First-principles data

According to DFT-PBE, the (11-20) surface of Cs2FI (R-3m) (9.6 Å film) has an average nearest-neighbour interatomic distance of 3.095 angstrom, a slab thickness d between the centres of the outermost atoms of 9.399 angstrom and a minimum interatomic distance of 2.822 angstrom.
At the DFT (LDA) level, the (11-20) facet of Ga2NAs (R3m) (5.4 Å thick film) (remark: doubtful: it includes the strain energy of another functional's geometry) shows a γ_surf of 0.66 J m-2.
At the DFT (LDA) level, a neutral Sc-on-Ga antisite in ScGaN2 (R-3m) (28 atoms per supercell, pure elements as reference) (remark: doubtful: it includes the strain energy of another functional's geometry) shows an E_form of -3.78 eV.
According to MACE-MPA-0 (machine-learned potential), Ti3Mo3Al2C4 (P3m1) has a formation energy from the elements of -0.46 eV per atom.
According to DFT-PBEsol, a neutral Co vacancy in B20 CoSi (P213) (32-atom cell) has a mean radial displacement of the defect's first coordination shell (positive outward) of -0.033 angstrom and a maximum atomic displacement in the host lattice of 0.088 angstrom.
At the DFT-PBE level, a neutral vacancy on the N sublattice (next to 1 Ge and 2 Hf) in Hf3Ge3N8 (R3) (28 atoms per supercell, pure elements as reference) (remark: doubtful: it includes the strain energy of another functional's geometry) shows an E_form of 2.40 eV.
According to DFT (LDA), the (001) facet of MgAg2 (Immm) (4.4 Å thick film) has a γ_surf of 1.42 J m-2.
At the DFT-PBE level, neutral interstitial Cu in Al3P2As (P3m1) (24-atom supercell) (remark: doubtful) shows a total spin moment per cell of 0.202 Bohr magnetons and a largest on-site spin moment of 0.015 Bohr magnetons.